First-principles data

Formula  Space group  System  Theory  Remark  Result
HfO$_2$/SiO$_2$ on strained Si$_{0.75}$Ge$_{0.25}$(001) with the in-plane lattice constant of Si  -  added S atom (bonded to 1 Si at 1.99 Å; 1.6 Å into the amorphous SiO2 from the Si0.75Ge0.25/SiO2 interface at the channel's lower face) at a Si dangling bond (backed by two Ge and one O) with added S (charge 0; spin moment 1 μB; 0.8 Å into the amorphous SiO2 from the Si0.75Ge0.25/SiO2 interface at the channel's lower face) in a stack  HSE06 ΔSCF  atoms' shifts narrowly missed their lab check; one small model of the interface; the alloy is an ordered stand-in; the mean of any spin-split line; includes a move of the unpaired electrons, which photoemission may not show  S 2p3/2 line position on the binding-energy scale (Si$_{0.75}$Ge$_{0.25}$ VBM at zero, calibrated to one measured line) 159.49 eV
tetragonal Al$_3$Zr  #139  defect pair of a vacancy on the Zr sublattice and a F interstitial, tetragonal D0₂₃ phase, Pearson symbol tI16  PBEsol + defect scattering theory  not checked against measurements  isotropic average of the dilute-limit defect resistivity per at.% 61.8 μΩ cm per at.%